Calculated properties

| crystal | symmetry | case | functional | average electron effective mass [m_0] |
|---|---|---|---|---|
| Al2SeSCl2 | Pm, no. 6 | -2.4% [010] uniaxial strain | r2SCAN+D4 | 0.47 |
| Li2SrGeS3Se | Cm, no. 8 | using the Li2BaGeS3Se cell parameters | DFT-HSE06 | 0.43 |